Calculated properties

transition-state theory on r2SCAN+rVV10 predicts that the reaction OH* + Hacac → acac* + H2O (Hacac = acetylacetone (enol)) on non-crystalline Ta2O5 with 4.7 surface OH groups per square nanometer (supercell area 1.27 nm², p_gas = 10 Pa) (remark: this method missed its lab check on sticking probabilities; one patch of a glass that a learned potential made; the slab has a lower form) has an activation energy for reaction out of the adsorbed state from the Arrhenius equation at 250 °C of 0.24 eV, a log10(A / s⁻¹) for the reaction from the adsorbed state at 250 °C of 12.7, a log10 of the surface reaction rate constant relative to the adsorbed state, k in s⁻¹, T = 250 °C of 10.4, a log10(k_rev/s⁻¹) at 250 °C of 12.9 and a log10 of the reaction probability at 250 °C of 0.0.

one-shot HSE06 on r2SCAN+rVV10 orbitals and geometries gives an isolated slab with 6 metal-atom layers built from bulk ferroelectric Pca21 Hf0.5Zr0.5O2 in the (001) orientation (polar axis: c, ordering: alternate Hf/Zr planes, positive-face adsorbate: Cl⁻, negative-face adsorbate: H⁺, coverage: 1 of each per 26 Å² cell) (remark: not checked against measurements) a surface energy per unit area (mean of both faces, relative to the crystal and free HCl at 0 K) of 1.1 J m-2, a ΔE vs. bulk m-phase (P21/c) and free HCl at 0 K of 369.7 meV per cation and a relative energy of the parent bulk polymorph, referenced to bulk monoclinic P21/c of 66.7 meV per cation.

r2SCAN meta-GGA gives an O atom (bonded to 2 In and 2 Zn; 1.53 Å from the defect) at an O vacancy (charge +2; the missing O was bonded to 1 In and 3 Zn; nearest metals In at 2.0 Å, Zn at 2.0 Å, Zn at 2.3 Å, Zn at 3.1 Å and Zn at 3.2 Å) in low-density amorphous InGaZnO4 (4.75 g/cm³) (remark: such values missed their lab check; a learned potential made the glass) a ¹⁷O quadrupole coupling C_Q (eQV_zz/h) of 2.90 MHz and a quadrupole asymmetry parameter η of 0.55.

ωB97M-V//ωB97X-D3(BJ) gives the breakup of the free Nb(SH)5⁻ ion into separated Nb(SH)4 and SH⁻ fragments (remark: not checked against measurements) an energy of dissociation at 0 K of 2.75 eV.

HSE06 hybrid DFT predicts that an O vacancy with added 2 F near the interface of SiO2 on Si(001) (model 2) (0.2 Å from interface 1 on the amorphous SiO2 side) (remark: one site in one model; not checked against measurements) has a passivation reaction energy referenced to molecular F2 (E_F at Si mid-gap, negative = exothermic) of -8.67 eV and a passivation reaction energy (negative if exothermic) from 2 HF, releasing H2 (Fermi level at mid-gap of Si) of -2.86 eV.

r2SCAN+rVV10 gives SF6-adsorbed α-quartz SiO2 (0001) surface, 9.7 geminal silanol groups/nm² (associative (non-dissociative) adsorption at 0.70 nm⁻²) a deformation energy of the substrate of 0.00 eV, a deformation energy of the adsorbate of 0.00 eV, an interaction term of the adsorption energy, with adsorbate and surface in their deformed geometries of -0.29 eV and a nonlocal correlation contribution to the adsorption energy (dispersion) of -0.20 eV.

HSE06 on r2SCAN+rVV10 geometries predicts that a (100) superlattice of rutile TiO2 and SiO2 (3 and 3 cation planes in turn, stress-free, space group P2/m) (remark: not checked against measurements) has a calculated band-gap energy of 3.1 eV.

r2SCAN+rVV10 predicts that wurtzite ZnO alloyed with Cd at 50% of the cation sites (zero stress, single Zn24Cd24O48 SQS, homogeneous polarization switching via the nonpolar h-BN-like phase) has a transition-state volume per cation of 26.31 Å3, a saddle-point c/a ratio of 1.293 and a calculated band-gap energy (at the transition state) of 0.6 eV.